DFT results

| Formula | System | Functional | Remark | ¹⁷O quadrupolar coupling constant C_Q [MHz] |
|---|---|---|---|---|
| low-density non-crystalline InGaZnO4 (mass density 5.24 g/cm³) | O atom (bonded to 1 In, 1 Ga and 1 Zn at 1.83 to 2.06 Å), defect-free, quenched sample 6 | LAK on r2SCAN geometries | such values missed their lab check; a learned potential made the glass | 4.78 |